We ran DFT-r2SCAN on SiGe₅N₈ (R-3m) (+6.75% shear strain between [11-20] and [1-100]) and found that its calculated smallest valence-to-conduction band gap at the same k-point is 2.006 eV.
We ran DFT-PBEsol on SiSe₂ (I-42d) and found that its ε(0) is 9.
We ran DFT-PBEsol on Ga2AlN3 (P3m1) (P3m1 order with 33% unlike pairs) and found that its lattice parameter a is 3.158 Å, its c is 15.38 Å, its mass per unit volume is 5.213 g/cc and its ⟨dNN⟩ is 1.919 Å.
When SnSi7C8 (Pm) (+1.5% biaxial strain in the (001) plane, other dimensions held) is calculated with DFT-PBE, the ⟨dNN⟩ is 1.917 Å, the shortest center-to-vertex distance in the Sn coordination polyhedron is 2.089 Å and the longest Sn–X distance (X = first-shell neighbor) is 2.149 Å.
When GeSi₅N₈ (Pm) (-2.4% biaxial strain in the (001) plane, other dimensions held) is calculated with HSE06@PBE, the calculated smallest valence-to-conduction band gap at the same k-point is 5.980 eV.
When Zn₂Ca₃O₅ (R-3m) is calculated with DFT-PBE, the atomic volume is 12 A^3/atom.
We ran DFT-PBEsol on WN (P6₃mc) (+2.4% biaxial strain in the (10-10) plane) and found that its DOS near EF (about ±0.2 eV) is 0.630 states/eV per atom, its average Fermi velocity is 4.190 10⁵ m/s, its strain energy is 20.13 meV atom⁻¹ and its avg. in-plane stress (+ = tension) is 12.36 GPa.
We ran DFT-r2SCAN on AlTiAs (Fdd2) and found that its longest Ti–X distance (X = first-shell neighbor) is 2.899 Å.